Crystal, Symmetry, System, Functional, Remark, Result
CoAuO₂, #194, -1.5% uniaxial strain along [0001], DFT (PBEsol), -, "energy relative to the unstrained cell 2.373 meV/atom; uniaxial stress, positive in tension -4.750 GPa"
LiCa2AgCl6, R3, -, DFT (PBEsol), -, volume 23.7 Å³ per atom
C₇H₃F₂As, #11, -, AK13, -, mean electron effective mass 5.01 electron masses
MgCaRb₂Sb₂, #115, +1% uniaxial strain along [001], GW (G0W0@PBEsol), -, calculated band gap 1.80 eV
SnBa₅S₆, #12, +3% biaxial strain in the (100) plane, HSE06 hybrid DFT, -, longest distance from Ba to its first shell of neighbours 3.292 Å; strain normal to the (100) plane -2.916 %
orthorhombic CuSrO₂, -, -, HSE06 hybrid DFT, doubtful: it includes the strain energy of another functional's geometry, formation energy -1.56 eV per atom
C₄H₆O₂Te₂, #2, -, RS-DDH+SOC, -, calculated band gap 2.38 eV
Ga₈CoLa₂, #123, +1% uniaxial strain along [100], r2SCAN meta-GGA, -, "density of states within about 0.4 eV of the Fermi level 0.384 states/eV per atom; energy relative to the unstrained cell 0.829 meV/atom; uniaxial stress, positive in tension 1.386 GPa"
PF3, Ama2, -, rev-vdW-DF2, doubtful, hole mass (harmonic mean over directions) 6.168 m_e
PtCoNi2Al4, Amm2, -, r2SCAN meta-GGA, -, lattice constant a 2.987 Å; lattice constant b 5.779 Å; lattice constant c 11.50 Å; density 8.020 g/cm³; mean distance to the nearest neighbour 2.496 Å
FePtO4, Imm2, -, GAM, -, formation energy -0.50 eV per atom
Ni₂Pd₂CoFe₅, #123, -2% biaxial strain in the (001) plane, r2SCAN meta-GGA, -, volume 12.1 Å³ per atom
RhBa₃C₃N₃, #176, -, DFT (PBEsol), -, hole mass (harmonic mean over directions) 1.286 m_e
AlB2-type TaB2, P6/mmm, -, DFT-LDA, -, reflectance at 589 nm 69.38 %; refractive index at 589 nm 2.123; extinction coefficient at 589 nm 4.240; refractive index at 193 nm 2.221; extinction coefficient at 193 nm 2.015
Zn₂Hg₃Mg₂Se₇, #160, -, SevenNet-0 (machine-learned potential), -, bulk modulus 45 GPa
Au₂GeTe₃, #44, -, r2SCAN meta-GGA, -, formation energy -0.04 eV per atom